According to TASK, K2NaGaAs2 (space group Ibam, no. 72) has a computed min. direct gap minus E_g (TASK mGGA) of 0.04 eV.
According to r2SCAN, the Y2Mn2O7 (211) surface (space group Fd-3m, no. 227) has a specific surface energy of 1.96 J/m2.
According to r2SCAN, the SrLaNiRuO6 (10-2) surface (space group Pc, no. 7) (remark: may be polar) has a specific surface energy of 1.37 J/m2.
At the r2SCAN level, CdBe2Se3 (space group Cc, no. 9) shows an a-axis lattice thermal conductivity at 300 K (r2SCAN, phonon BTE) of 8.67 W m⁻¹ K⁻¹, a BTE-calculated b-direction phonon thermal conductivity κ_ph at 300 K in r2SCAN of 7.91 W m⁻¹ K⁻¹, a c-axis lattice thermal conductivity at 300 K from the Boltzmann transport equation with r2SCAN of 8.15 W m⁻¹ K⁻¹, a phonon mean free path at which the normalized cumulative κ_L reaches 0.5 (BTE with r2SCAN, T = 300 K) of 225.2 nm, an isotopically pure average lattice thermal conductivity at 300 K (r2SCAN, BTE) of 8.54 W m⁻¹ K⁻¹ and a four-phonon scattering fraction for heat-carrying modes at 300 K from the Boltzmann transport equation with r2SCAN of 7.8 %.